{"formula": "tetragonal CaCu2P2", "sg": "I4/mmm, No. 139", "case": "arsenic substituting for phosphorus (As(P)), 1 in every 18 substituted", "xc": "r²SCAN", "ΔE_sub [eV]": 0.20}
{"formula": "cubic MoNi5", "sg": "F-43m, No. 216", "case": "titanium substituting for molybdenum (Ti(Mo)), 1 in every 4 substituted", "xc": "MACE-MPA-0 (machine-learned potential)", "ΔE_sub [eV]": -1.51}